With DFT (LDA), we obtain for MgGeO2 (C2/m) (external pressure of 5 GPa) a hole mass (harmonic mean over directions) of 0.625 m_e. With WC, we obtain for MgZn3O4 (P3m1) (+1.6% biaxial strain in (0001), no Poisson relaxation) a hole mass (harmonic mean over directions) of 0.600 m_e. With DFT-PBE, we obtain for Ca2ScVO6 (I4/m) (+2% biaxial strain in (001), no Poisson relaxation) (remark: doubtful) a hole mass (harmonic mean over directions) of 2.302 m_e. Calculations on BaHfO2S (P4/mmm) with DFT-r2SCAN (remark: doubtful) yield a hole mass (harmonic mean over directions) of 1.664 m_e.